Relaxed structures from a DFT study of these cases:
- a 2-atom Re cluster on θ-TaN(0001), with a full layer of NH in the places of the next N
- a single Re adatom on θ-TaN(0001), with a full layer of NH in the places of the next N
- a 3-atom Re cluster on θ-TaN(0001), with a full layer of NH in the places of the next N
- a 4-atom Re cluster on θ-TaN(0001), with a full layer of NH in the places of the next N
- a 5-atom Re cluster on θ-TaN(0001), with a full layer of NH in the places of the next N
- a 6-atom Re cluster on θ-TaN(0001), with a full layer of NH in the places of the next N

They can include metastable forms and reference structures, such as a clean host or a free molecule. Learned potentials proposed many of the starting structures, and made any amorphous part.

A slab (H12N48Re5Ta48, net moment 2.1 μB), relaxed in PBEsol with the first 36 atoms held:
113
Lattice="10.1499 0 0 -5.0749 8.79 0 0 0 29.4" pbc="T T F"
Ta 0 0 2
Ta 5.075 0 2
Ta 2.537 1.465 2
Ta 7.612 1.465 2
Ta 0 2.93 2
Ta 5.075 2.93 2
Ta -2.538 4.395 2
Ta 2.537 4.395 2
Ta 0 5.86 2
Ta 5.075 5.86 2
Ta -2.538 7.325 2
Ta 2.537 7.325 2
N 3.383 0 3.44
N 8.458 0 3.44
N 0.846 1.465 3.44
N 5.921 1.465 3.44
N -1.692 2.93 3.44
N 3.383 2.93 3.44
N 0.846 4.395 3.44
N 5.921 4.395 3.44
N -1.692 5.86 3.44
N 3.383 5.86 3.44
N -4.229 7.325 3.44
N 0.846 7.325 3.44
Ta 0 0 4.88
Ta 5.075 0 4.88
Ta 2.537 1.465 4.88
Ta 7.612 1.465 4.88
Ta 0 2.93 4.88
Ta 5.075 2.93 4.88
Ta -2.538 4.395 4.88
Ta 2.537 4.395 4.88
Ta 0 5.86 4.88
Ta 5.075 5.86 4.88
Ta -2.538 7.325 4.88
Ta 2.537 7.325 4.88
N 3.383 0.003 6.306
N 0.844 1.463 6.312
N 5.92 1.468 6.312
N 3.38 2.934 6.315
N 8.457 2.927 6.307
N 0.851 4.395 6.312
N 5.918 4.395 6.313
N -1.689 5.86 6.307
N 3.383 5.86 6.316
N 0.851 7.326 6.312
N 5.918 7.325 6.313
N 3.38 8.787 6.315
Ta -2.537 4.393 7.745
Ta -2.537 7.326 7.745
Ta 5.076 0.001 7.752
Ta 2.535 1.468 7.756
Ta 7.609 1.462 7.756
Ta 0.001 2.929 7.752
Ta 5.069 2.932 7.76
Ta 2.541 4.398 7.772
Ta 0.006 5.86 7.751
Ta 5.07 5.86 7.76
Ta 2.541 7.321 7.772
Ta 5.069 8.788 7.76
N -1.681 5.86 9.142
N 3.377 0.003 9.154
N 0.841 1.443 9.17
N 5.916 1.487 9.17
N 3.374 2.934 9.175
N 8.451 2.927 9.154
N 0.85 4.392 9.164
N 5.922 4.392 9.159
N 3.394 5.86 9.2
N -4.228 7.328 9.159
N 0.85 7.328 9.163
N 3.374 8.786 9.175
Ta 5.064 0.015 10.602
Ta 10.141 0.004 10.648
Ta 2.517 1.467 10.612
Ta 7.592 1.462 10.612
Ta -0.012 2.916 10.602
Ta 5.066 2.926 10.648
Ta -2.502 4.397 10.584
Ta -0.011 5.86 10.612
Ta 5.191 5.86 10.608
Ta -2.502 7.324 10.584
Ta 2.496 4.404 10.666
Ta 2.496 7.316 10.666
N 3.377 0.011 11.846
N 8.452 2.92 11.846
N 0.786 4.359 11.846
N -1.69 5.861 11.845
N 0.786 7.361 11.846
N 0.839 1.473 11.857
N 5.915 1.458 11.857
N 5.976 4.346 11.944
N -4.174 7.374 11.944
N 3.373 2.95 11.982
N 3.373 8.771 11.982
N 2.783 5.86 12.362
H 6.724 4.298 12.675
H -3.426 7.42 12.674
H 8.178 0.557 12.794
H 3.103 2.372 12.793
H 0.811 1.42 12.877
H 5.886 1.51 12.878
H -1.649 2.954 12.867
H 0.772 4.274 12.865
H -1.664 5.86 12.875
H 1.938 5.86 12.949
H 0.772 7.446 12.865
H -1.649 8.765 12.867
Re 4.264 4.587 13.023
Re 4.264 7.133 13.023
Re 5.938 5.861 14.765
Re 4.255 4.453 15.308
Re 4.252 7.266 15.308

A slab (H12N48Re5Ta48), relaxed in PBEsol with the first 36 atoms held:
113
Lattice="10.1499 0 0 -5.0749 8.79 0 0 0 29.4" pbc="T T F"
Ta 0 0 2
Ta 5.075 0 2
Ta 2.537 1.465 2
Ta 7.612 1.465 2
Ta 0 2.93 2
Ta 5.075 2.93 2
Ta -2.538 4.395 2
Ta 2.537 4.395 2
Ta 0 5.86 2
Ta 5.075 5.86 2
Ta -2.538 7.325 2
Ta 2.537 7.325 2
N 3.383 0 3.44
N 8.458 0 3.44
N 0.846 1.465 3.44
N 5.921 1.465 3.44
N -1.692 2.93 3.44
N 3.383 2.93 3.44
N 0.846 4.395 3.44
N 5.921 4.395 3.44
N -1.692 5.86 3.44
N 3.383 5.86 3.44
N -4.229 7.325 3.44
N 0.846 7.325 3.44
Ta 0 0 4.88
Ta 5.075 0 4.88
Ta 2.537 1.465 4.88
Ta 7.612 1.465 4.88
Ta 0 2.93 4.88
Ta 5.075 2.93 4.88
Ta -2.538 4.395 4.88
Ta 2.537 4.395 4.88
Ta 0 5.86 4.88
Ta 5.075 5.86 4.88
Ta -2.538 7.325 4.88
Ta 2.537 7.325 4.88
N 3.385 0.003 6.314
N 8.456 0.002 6.309
N 0.847 1.467 6.308
N 5.921 1.465 6.313
N 3.383 2.93 6.313
N 8.453 2.931 6.315
N 0.848 4.394 6.309
N 5.921 4.396 6.315
N -1.695 5.859 6.311
N 3.386 5.856 6.315
N 0.846 7.327 6.308
N 5.921 7.322 6.31
Ta 0 0.001 7.746
Ta 5.074 2.929 7.749
Ta 0 5.86 7.745
Ta 2.535 1.466 7.76
Ta 7.611 1.464 7.762
Ta -0.005 2.931 7.752
Ta 2.537 4.393 7.762
Ta 7.608 4.398 7.767
Ta 5.079 5.858 7.767
Ta -2.536 7.327 7.755
Ta 2.541 7.321 7.752
Ta 0.002 8.789 7.76
N 3.388 0.009 9.181
N 0.848 1.478 9.157
N 5.928 1.451 9.159
N 3.367 2.929 9.159
N 8.442 2.936 9.18
N 0.851 4.382 9.155
N 5.927 4.406 9.177
N 3.396 5.849 9.18
N -1.708 5.864 9.165
N -4.218 7.313 9.165
N 0.856 7.334 9.157
N 3.369 8.788 9.155
Ta 5.054 2.894 10.543
Ta -0.002 0.004 10.569
Ta -0.036 2.936 10.598
Ta 0.004 5.861 10.569
Ta 2.56 7.297 10.598
Ta -2.515 7.364 10.609
Ta 7.605 1.438 10.666
Ta 2.513 1.482 10.663
Ta -2.543 4.443 10.683
Ta 2.518 4.375 10.666
Ta 5.119 5.88 10.683
Ta 0.026 8.778 10.662
N 0.771 1.44 11.826
N 0.788 4.425 11.828
N -1.622 5.916 11.834
N 0.862 7.248 11.826
N -4.216 7.414 11.834
N 3.438 8.756 11.828
N 3.398 0.027 12.001
N -1.683 2.941 11.97
N 3.388 5.873 11.97
N 6.193 0.917 12.357
N 2.772 2.892 12.357
N 6.237 4.944 12.481
H 8.598 0.016 12.845
H 0.774 1.338 12.843
H 0.789 4.524 12.845
H 0.772 7.199 12.843
H 6.638 0.165 12.892
H -1.161 2.919 12.856
H 1.898 2.902 12.892
Re 6.515 2.925 12.904
Re 4.351 4.175 12.904
H -1.536 5.865 12.851
H 3.108 6.314 12.856
H -4.303 7.463 12.851
H -1.953 8.338 12.873
Re 4.366 1.702 13.014
H 6.675 5.702 13.015
Re 5.955 2.218 15.051
Re 4.018 3.336 15.05

A slab (H12N48Re5Ta48), relaxed in PBEsol with the first 36 atoms held:
113
Lattice="10.1499 0 0 -5.0749 8.79 0 0 0 29.4" pbc="T T F"
Ta 0 0 2
Ta 5.075 0 2
Ta 2.537 1.465 2
Ta 7.612 1.465 2
Ta 0 2.93 2
Ta 5.075 2.93 2
Ta -2.538 4.395 2
Ta 2.537 4.395 2
Ta 0 5.86 2
Ta 5.075 5.86 2
Ta -2.538 7.325 2
Ta 2.537 7.325 2
N 3.383 0 3.44
N 8.458 0 3.44
N 0.846 1.465 3.44
N 5.921 1.465 3.44
N -1.692 2.93 3.44
N 3.383 2.93 3.44
N 0.846 4.395 3.44
N 5.921 4.395 3.44
N -1.692 5.86 3.44
N 3.383 5.86 3.44
N -4.229 7.325 3.44
N 0.846 7.325 3.44
Ta 0 0 4.88
Ta 5.075 0 4.88
Ta 2.537 1.465 4.88
Ta 7.612 1.465 4.88
Ta 0 2.93 4.88
Ta 5.075 2.93 4.88
Ta -2.538 4.395 4.88
Ta 2.537 4.395 4.88
Ta 0 5.86 4.88
Ta 5.075 5.86 4.88
Ta -2.538 7.325 4.88
Ta 2.537 7.325 4.88
N 3.386 0 6.311
N 0.846 1.462 6.309
N 5.92 1.464 6.314
N 3.385 2.929 6.31
N 8.455 2.93 6.309
N 0.844 4.395 6.307
N 5.919 4.399 6.316
N -1.694 5.86 6.308
N 3.386 5.864 6.315
N 0.85 7.328 6.312
N 5.919 7.322 6.315
N 3.382 8.788 6.313
Ta -0.002 2.926 7.746
Ta 2.541 4.399 7.74
Ta -0.001 5.865 7.739
Ta 2.54 1.464 7.752
Ta 7.611 1.464 7.758
Ta 5.077 2.932 7.759
Ta 7.607 4.396 7.755
Ta 5.072 5.862 7.777
Ta -2.536 7.326 7.754
Ta 2.542 7.324 7.771
Ta 0.002 8.789 7.763
Ta 5.074 8.787 7.758
N 3.397 2.937 9.134
N 0.836 4.389 9.12
N -1.689 5.851 9.141
N 0.842 1.463 9.157
N 5.908 1.472 9.184
N -1.692 2.94 9.163
N 5.915 4.402 9.178
N 3.379 5.862 9.194
N -4.223 7.319 9.178
N 0.865 7.326 9.169
N -1.682 8.787 9.168
N 3.376 8.787 9.172
Ta 0.001 0.007 10.617
Ta 2.53 1.456 10.617
Ta 7.607 1.48 10.614
Ta -0.016 2.897 10.615
Ta 5.093 2.938 10.647
Ta 2.48 4.314 10.553
Ta -2.529 4.418 10.618
Ta -0.001 5.841 10.582
Ta -2.516 7.329 10.628
Ta 5.096 0.004 10.65
Ta 5.099 5.909 10.691
Ta 2.556 7.353 10.677
N 0.845 1.44 11.849
N 3.397 0.014 11.86
N 8.457 0.058 11.853
N 5.933 1.464 11.859
N 3.339 2.851 11.866
N 8.438 2.944 11.863
N 0.783 4.326 11.864
N -1.68 5.843 11.868
N -4.162 7.379 11.857
N 5.884 4.408 12.043
N 0.715 7.337 12.021
N 3.757 6.323 12.38
H 6.604 4.363 12.785
Re 1.838 5.732 12.81
H 3.399 0.097 12.878
H 8.403 0.115 12.871
H 0.931 1.429 12.867
H 5.886 1.449 12.878
H 8.382 2.929 12.89
Re 3.98 4.294 12.897
H -4.05 7.376 12.873
H 4.159 6.993 13.05
Re -0.55 6.252 13.345
Re 0.376 4.151 13.957
H -1.311 4.798 14.297
H 4.477 4.368 14.634
H -0.985 7.294 14.613
Re 2.601 4.475 14.857
H 0.895 3.809 15.623

A slab (H12N48Re5Ta48, net moment 1.3 μB), relaxed in r2SCAN+rVV10 with the first 36 atoms held:
113
Lattice="10.1499 0 0 -5.0749 8.79 0 0 0 29.4" pbc="T T F"
Ta 0 0 2
Ta 5.075 0 2
Ta 2.537 1.465 2
Ta 7.612 1.465 2
Ta 0 2.93 2
Ta 5.075 2.93 2
Ta -2.538 4.395 2
Ta 2.537 4.395 2
Ta 0 5.86 2
Ta 5.075 5.86 2
Ta -2.538 7.325 2
Ta 2.537 7.325 2
N 3.383 0 3.44
N 8.458 0 3.44
N 0.846 1.465 3.44
N 5.921 1.465 3.44
N -1.692 2.93 3.44
N 3.383 2.93 3.44
N 0.846 4.395 3.44
N 5.921 4.395 3.44
N -1.692 5.86 3.44
N 3.383 5.86 3.44
N -4.229 7.325 3.44
N 0.846 7.325 3.44
Ta 0 0 4.88
Ta 5.075 0 4.88
Ta 2.537 1.465 4.88
Ta 7.612 1.465 4.88
Ta 0 2.93 4.88
Ta 5.075 2.93 4.88
Ta -2.538 4.395 4.88
Ta 2.537 4.395 4.88
Ta 0 5.86 4.88
Ta 5.075 5.86 4.88
Ta -2.538 7.325 4.88
Ta 2.537 7.325 4.88
N 3.382 0.003 6.313
N 0.844 1.463 6.317
N 5.919 1.467 6.317
N 3.381 2.933 6.321
N 8.457 2.927 6.313
N 0.851 4.395 6.318
N 5.918 4.395 6.319
N -1.69 5.86 6.313
N 3.384 5.86 6.322
N 0.851 7.325 6.318
N 5.918 7.325 6.319
N 3.381 8.787 6.321
Ta 5.076 0.001 7.762
Ta 2.534 1.468 7.767
Ta 7.609 1.462 7.767
Ta 0.001 2.929 7.762
Ta 5.069 2.933 7.772
Ta -2.538 4.394 7.757
Ta 2.541 4.399 7.784
Ta 0.007 5.86 7.762
Ta 5.07 5.86 7.774
Ta -2.538 7.326 7.757
Ta 2.541 7.321 7.784
Ta 5.069 8.787 7.772
N 3.375 0.003 9.169
N 0.841 1.444 9.185
N 5.916 1.486 9.185
N 3.375 2.936 9.193
N 8.45 2.928 9.169
N 0.852 4.393 9.179
N 5.92 4.393 9.18
N -1.682 5.86 9.161
N 3.396 5.86 9.22
N -4.23 7.327 9.18
N 0.852 7.327 9.179
N 3.375 8.784 9.193
Ta 5.064 0.013 10.623
Ta 2.516 1.471 10.634
Ta 7.591 1.459 10.634
Ta -0.012 2.917 10.623
Ta -2.499 4.397 10.608
Ta -0.012 5.86 10.633
Ta 5.2 5.86 10.64
Ta -2.499 7.323 10.608
Ta 10.139 0.009 10.668
Ta 5.064 2.921 10.668
Ta 2.492 4.405 10.691
Ta 2.492 7.315 10.691
N 3.378 0.014 11.871
N 0.84 1.475 11.882
N 5.915 1.455 11.882
N 8.453 2.916 11.871
N 0.779 4.359 11.871
N -1.689 5.86 11.873
N 0.779 7.362 11.871
N 3.376 2.957 12.02
N 5.975 4.319 11.979
N -4.175 7.401 11.979
N 3.376 8.763 12.02
N 2.787 5.86 12.4
H 6.717 4.192 12.682
H -3.433 7.527 12.681
H 8.187 0.559 12.813
H 3.112 2.37 12.812
H 0.815 1.433 12.894
H 5.89 1.497 12.894
H -1.634 2.943 12.883
H 0.755 4.275 12.881
H -1.625 5.86 12.89
H 0.755 7.445 12.881
H -1.634 8.777 12.883
H 1.962 5.86 12.994
Re 4.276 4.597 13.075
Re 4.276 7.123 13.075
Re 5.97 5.86 14.775
Re 4.314 4.432 15.358
Re 4.312 7.287 15.358

A slab (H12N48Re5Ta48, net moment 2.2 μB), relaxed in RPBE with the first 36 atoms held:
113
Lattice="10.1499 0 0 -5.0749 8.79 0 0 0 29.4" pbc="T T F"
Ta 0 0 2
Ta 5.075 0 2
Ta 2.537 1.465 2
Ta 7.612 1.465 2
Ta 0 2.93 2
Ta 5.075 2.93 2
Ta -2.538 4.395 2
Ta 2.537 4.395 2
Ta 0 5.86 2
Ta 5.075 5.86 2
Ta -2.538 7.325 2
Ta 2.537 7.325 2
N 3.383 0 3.44
N 8.458 0 3.44
N 0.846 1.465 3.44
N 5.921 1.465 3.44
N -1.692 2.93 3.44
N 3.383 2.93 3.44
N 0.846 4.395 3.44
N 5.921 4.395 3.44
N -1.692 5.86 3.44
N 3.383 5.86 3.44
N -4.229 7.325 3.44
N 0.846 7.325 3.44
Ta 0 0 4.88
Ta 5.075 0 4.88
Ta 2.537 1.465 4.88
Ta 7.612 1.465 4.88
Ta 0 2.93 4.88
Ta 5.075 2.93 4.88
Ta -2.538 4.395 4.88
Ta 2.537 4.395 4.88
Ta 0 5.86 4.88
Ta 5.075 5.86 4.88
Ta -2.538 7.325 4.88
Ta 2.537 7.325 4.88
N 3.382 0.002 6.334
N 0.844 1.463 6.339
N 5.919 1.467 6.339
N 3.381 2.933 6.342
N 8.457 2.928 6.334
N 0.85 4.395 6.339
N 5.918 4.395 6.341
N -1.69 5.86 6.335
N 3.384 5.86 6.343
N 0.851 7.325 6.339
N 5.918 7.325 6.341
N 3.381 8.787 6.342
Ta 5.076 0.001 7.807
Ta 2.535 1.468 7.811
Ta 7.61 1.462 7.811
Ta 0.001 2.929 7.806
Ta 5.069 2.933 7.816
Ta 2.541 4.398 7.828
Ta 7.612 4.394 7.801
Ta 0.007 5.86 7.806
Ta 5.069 5.86 7.818
Ta -2.538 7.326 7.801
Ta 2.541 7.322 7.828
Ta 5.069 8.787 7.816
N 3.375 0.002 9.234
N 8.45 2.928 9.234
N 0.853 4.393 9.246
N 5.919 4.396 9.246
N -1.683 5.86 9.225
N 0.853 7.327 9.246
N 5.919 7.324 9.246
N 0.841 1.443 9.252
N 5.916 1.487 9.252
N 3.376 2.937 9.259
N 3.396 5.86 9.28
N 3.376 8.783 9.259
Ta 5.064 0.015 10.707
Ta 2.518 1.472 10.718
Ta 7.593 1.458 10.718
Ta -0.011 2.915 10.707
Ta -2.507 4.394 10.694
Ta -0.011 5.86 10.716
Ta 5.18 5.86 10.732
Ta -2.507 7.326 10.694
Ta 10.14 0.002 10.761
Ta 5.065 2.928 10.761
Ta 2.502 4.41 10.788
Ta 2.502 7.31 10.788
N 3.377 0.014 11.976
N 0.842 1.476 11.989
N 5.917 1.454 11.989
N 8.452 2.916 11.976
N 0.777 4.356 11.977
N -1.689 5.86 11.976
N 0.777 7.364 11.977
N 3.378 2.961 12.142
N 5.964 4.339 12.107
N -4.186 7.381 12.106
N 3.378 8.759 12.142
N 2.776 5.86 12.56
H 6.715 4.281 12.812
H -3.435 7.439 12.812
H 8.175 0.561 12.93
H 3.1 2.369 12.93
H 0.819 1.442 13.006
H 5.894 1.488 13.006
H -1.641 2.941 12.993
H 0.746 4.271 12.992
H -1.628 5.86 12.996
H 0.747 7.449 12.992
H -1.641 8.779 12.993
H 1.938 5.86 13.146
Re 4.264 4.589 13.258
Re 4.264 7.131 13.258
Re 5.899 5.86 15.119
Re 4.193 4.409 15.558
Re 4.192 7.311 15.559

A slab (H12N48Re6Ta48, net moment 0.8 μB), relaxed in PBEsol with the first 36 atoms held:
114
Lattice="10.1499 0 0 -5.0749 8.79 0 0 0 29.4" pbc="T T F"
Ta 0 0 2
Ta 5.075 0 2
Ta 2.537 1.465 2
Ta 7.612 1.465 2
Ta 0 2.93 2
Ta 5.075 2.93 2
Ta -2.538 4.395 2
Ta 2.537 4.395 2
Ta 0 5.86 2
Ta 5.075 5.86 2
Ta -2.538 7.325 2
Ta 2.537 7.325 2
N 3.383 0 3.44
N 8.458 0 3.44
N 0.846 1.465 3.44
N 5.921 1.465 3.44
N -1.692 2.93 3.44
N 3.383 2.93 3.44
N 0.846 4.395 3.44
N 5.921 4.395 3.44
N -1.692 5.86 3.44
N 3.383 5.86 3.44
N -4.229 7.325 3.44
N 0.846 7.325 3.44
Ta 0 0 4.88
Ta 5.075 0 4.88
Ta 2.537 1.465 4.88
Ta 7.612 1.465 4.88
Ta 0 2.93 4.88
Ta 5.075 2.93 4.88
Ta -2.538 4.395 4.88
Ta 2.537 4.395 4.88
Ta 0 5.86 4.88
Ta 5.075 5.86 4.88
Ta -2.538 7.325 4.88
Ta 2.537 7.325 4.88
N 3.383 0 6.309
N 0.846 1.464 6.308
N 5.919 1.464 6.307
N -1.692 2.93 6.306
N 3.381 2.93 6.309
N 0.846 4.396 6.308
N 5.919 4.396 6.307
N -1.691 5.862 6.309
N 3.383 5.86 6.31
N -4.229 7.324 6.309
N 0.846 7.325 6.309
N 3.384 8.788 6.308
Ta 5.074 -0.001 7.758
Ta 2.536 1.464 7.76
Ta 7.612 1.464 7.753
Ta 0.001 2.93 7.754
Ta 5.072 2.93 7.755
Ta -2.538 4.397 7.754
Ta 2.537 4.396 7.761
Ta 0.001 5.862 7.76
Ta 5.074 5.86 7.76
Ta -2.537 7.325 7.761
Ta 2.538 7.324 7.761
Ta -5.074 8.788 7.758
N 0.845 1.464 9.15
N 5.921 1.467 9.148
N 8.455 2.93 9.145
N 5.921 4.394 9.148
N 3.381 0.001 9.16
N 8.458 0.002 9.153
N 3.38 2.931 9.156
N 0.846 4.396 9.153
N -1.692 5.859 9.157
N 3.382 5.858 9.162
N -4.227 7.322 9.161
N 0.848 7.328 9.161
Ta 5.074 0.003 10.616
Ta 2.532 1.465 10.628
Ta 7.612 1.466 10.605
Ta 0.005 2.929 10.599
Ta 5.072 2.931 10.604
Ta 2.535 4.391 10.63
Ta 7.611 4.394 10.607
Ta 0.004 5.864 10.622
Ta 5.075 5.855 10.62
Ta -2.537 7.322 10.625
Ta 2.54 7.328 10.624
Ta -5.073 8.789 10.618
N 3.388 0.001 11.847
N 8.464 0.002 11.838
N 0.838 1.465 11.837
N 5.926 1.463 11.822
N -1.68 2.928 11.812
N 3.391 2.927 11.845
N 0.836 4.397 11.842
N 5.924 4.387 11.825
N -1.686 5.854 11.843
N -4.227 7.322 11.846
N 0.848 7.331 11.846
N 3.384 5.862 11.85
H -1.685 2.928 12.848
H 3.402 0.022 12.871
H 8.455 0.136 12.868
H 6.018 1.49 12.869
H 0.766 1.553 12.891
H 3.474 2.91 12.872
H 0.738 4.303 12.882
H 6 4.301 12.878
H -1.706 5.752 12.864
H 3.382 5.867 12.873
H -4.233 7.334 12.868
H 0.845 7.365 12.867
Re -0.162 1.726 14.992
Re 5.29 2.023 15.076
Re -0.102 3.894 15.101
Re 5.522 4.181 15.078
Re 7.606 1.27 15.21
Re 7.748 3.486 15.377

A slab (H12N48Re6Ta48, net moment 1.2 μB), relaxed in PBEsol with the first 36 atoms held:
114
Lattice="10.1499 0 0 -5.0749 8.79 0 0 0 29.4" pbc="T T F"
Ta 0 0 2
Ta 5.075 0 2
Ta 2.537 1.465 2
Ta 7.612 1.465 2
Ta 0 2.93 2
Ta 5.075 2.93 2
Ta -2.538 4.395 2
Ta 2.537 4.395 2
Ta 0 5.86 2
Ta 5.075 5.86 2
Ta -2.538 7.325 2
Ta 2.537 7.325 2
N 3.383 0 3.44
N 8.458 0 3.44
N 0.846 1.465 3.44
N 5.921 1.465 3.44
N -1.692 2.93 3.44
N 3.383 2.93 3.44
N 0.846 4.395 3.44
N 5.921 4.395 3.44
N -1.692 5.86 3.44
N 3.383 5.86 3.44
N -4.229 7.325 3.44
N 0.846 7.325 3.44
Ta 0 0 4.88
Ta 5.075 0 4.88
Ta 2.537 1.465 4.88
Ta 7.612 1.465 4.88
Ta 0 2.93 4.88
Ta 5.075 2.93 4.88
Ta -2.538 4.395 4.88
Ta 2.537 4.395 4.88
Ta 0 5.86 4.88
Ta 5.075 5.86 4.88
Ta -2.538 7.325 4.88
Ta 2.537 7.325 4.88
N 8.457 0.001 6.312
N 0.843 1.467 6.31
N 5.923 1.463 6.308
N -1.693 2.932 6.313
N 3.38 2.931 6.308
N 0.847 4.394 6.312
N 5.922 4.398 6.31
N -1.691 5.859 6.312
N 3.385 5.86 6.313
N 0.849 7.324 6.31
N 5.92 7.325 6.312
N -1.693 8.789 6.309
Ta 5.074 2.929 7.74
Ta 10.144 0 7.755
Ta 2.53 1.462 7.752
Ta 7.609 1.468 7.761
Ta -0.006 2.933 7.763
Ta -2.538 4.396 7.763
Ta 2.541 4.394 7.761
Ta 0.003 5.855 7.755
Ta 5.076 5.86 7.763
Ta -2.54 7.321 7.757
Ta 2.542 7.322 7.763
Ta 0 8.782 7.752
N 5.921 1.457 9.149
N 3.376 2.927 9.149
N 8.448 0.006 9.175
N 0.825 1.474 9.163
N 8.444 2.946 9.184
N 0.856 4.389 9.175
N 5.926 4.404 9.168
N -1.688 5.855 9.171
N 3.404 5.856 9.184
N 0.863 7.312 9.163
N 5.914 7.326 9.171
N -1.699 8.777 9.159
Ta 10.127 0.03 10.607
Ta 2.521 1.463 10.603
Ta 7.607 1.464 10.642
Ta -0.011 2.939 10.633
Ta 5.048 2.885 10.553
Ta -2.523 4.404 10.642
Ta 2.539 4.39 10.642
Ta 0.037 5.855 10.607
Ta 5.076 5.877 10.642
Ta -2.524 7.349 10.622
Ta 2.55 7.32 10.633
Ta 0.006 8.775 10.603
N 3.406 0.04 11.84
N 5.896 1.442 11.843
N 3.375 2.897 11.843
N 0.843 1.478 11.863
N 5.869 4.306 11.908
N 0.84 4.388 11.873
N -1.656 5.933 11.917
N 0.858 7.329 11.863
N -4.184 7.393 11.917
N 3.38 8.782 11.873
N 8.31 2.92 12.087
N 3.449 5.726 12.087
H 5.332 3.375 12.392
H -0.98 2.814 12.671
H -0.926 5.851 12.655
H 2.927 6.419 12.671
H 5.529 7.985 12.654
H 3.409 0.044 12.862
H 8.434 0.062 12.893
H 5.81 1.392 12.863
H 0.92 1.462 12.882
H 3.375 2.797 12.863
H 0.911 4.405 12.893
H 0.806 7.387 12.882
Re -3.186 6.203 13.355
Re 7.038 3.761 13.649
Re 4.813 5.045 13.649
Re -2.34 5.117 15.411
Re 5.601 6.392 15.411
Re 5.718 4.044 15.761

A slab (H12N48Re6Ta48, net moment 1.1 μB), relaxed in PBEsol with the first 36 atoms held:
114
Lattice="10.1499 0 0 -5.0749 8.79 0 0 0 29.4" pbc="T T F"
Ta 0 0 2
Ta 5.075 0 2
Ta 2.537 1.465 2
Ta 7.612 1.465 2
Ta 0 2.93 2
Ta 5.075 2.93 2
Ta -2.538 4.395 2
Ta 2.537 4.395 2
Ta 0 5.86 2
Ta 5.075 5.86 2
Ta -2.538 7.325 2
Ta 2.537 7.325 2
N 3.383 0 3.44
N 8.458 0 3.44
N 0.846 1.465 3.44
N 5.921 1.465 3.44
N -1.692 2.93 3.44
N 3.383 2.93 3.44
N 0.846 4.395 3.44
N 5.921 4.395 3.44
N -1.692 5.86 3.44
N 3.383 5.86 3.44
N -4.229 7.325 3.44
N 0.846 7.325 3.44
Ta 0 0 4.88
Ta 5.075 0 4.88
Ta 2.537 1.465 4.88
Ta 7.612 1.465 4.88
Ta 0 2.93 4.88
Ta 5.075 2.93 4.88
Ta -2.538 4.395 4.88
Ta 2.537 4.395 4.88
Ta 0 5.86 4.88
Ta 5.075 5.86 4.88
Ta -2.538 7.325 4.88
Ta 2.537 7.325 4.88
N 8.458 0 6.311
N 0.843 1.464 6.309
N 5.923 1.464 6.309
N -1.692 2.93 6.311
N 3.383 2.93 6.306
N 0.844 4.396 6.309
N 5.922 4.396 6.309
N -1.692 5.86 6.311
N 3.383 5.862 6.309
N -4.23 7.324 6.311
N 0.846 7.325 6.311
N -1.692 8.788 6.309
Ta 2.536 1.463 7.743
Ta 5.077 2.93 7.746
Ta 2.536 4.397 7.746
Ta 5.074 0.002 7.758
Ta 7.616 1.466 7.762
Ta 0.002 2.93 7.758
Ta -2.535 4.395 7.762
Ta -0.002 5.863 7.762
Ta 5.073 5.858 7.759
Ta -2.54 7.322 7.762
Ta 2.535 7.327 7.762
Ta 5.074 8.787 7.762
N 3.377 0.003 9.165
N 8.459 0 9.171
N 0.851 1.462 9.165
N 5.923 1.471 9.166
N -1.678 2.931 9.171
N 3.382 2.929 9.157
N 0.85 4.4 9.166
N 5.921 4.387 9.167
N -1.693 5.861 9.171
N 3.376 5.856 9.167
N 0.839 7.337 9.171
N 5.914 7.314 9.172
Ta 5.065 0.019 10.614
Ta 2.53 1.453 10.588
Ta 7.628 1.473 10.628
Ta 0.021 2.931 10.615
Ta 5.093 2.929 10.6
Ta -2.523 4.388 10.63
Ta 2.527 4.411 10.599
Ta 5.063 5.84 10.618
Ta -0.001 5.878 10.628
Ta -2.552 7.317 10.631
Ta 2.524 7.334 10.63
Ta 5.075 8.773 10.631
N 3.352 0.013 11.944
N 8.458 0.001 11.869
N 0.872 1.445 11.945
N 5.918 1.48 11.938
N -1.663 2.93 11.861
N 3.378 2.922 11.854
N 0.861 4.4 11.94
N 5.921 4.373 11.93
N 3.362 5.849 11.931
N -1.691 5.86 11.869
N 0.831 7.35 11.861
N 5.905 7.298 11.86
H 0.378 1.666 12.826
H -1.282 8.485 12.824
H 6.118 1.07 12.869
H 8.436 2.941 12.884
H 0.398 4.378 12.866
H 6.019 4.781 12.878
H -1.699 5.863 12.891
H 3.679 6.135 12.876
H -4.22 7.34 12.882
H 0.867 7.312 12.884
H 3.387 8.786 12.891
Re 2.651 1.667 13.419
Re 4.794 2.893 13.448
Re 2.64 4.135 13.445
H 2.249 0.97 15.107
Re 4.139 1.7 15.432
Re 1.932 2.974 15.429
Re 4.042 4.08 15.478
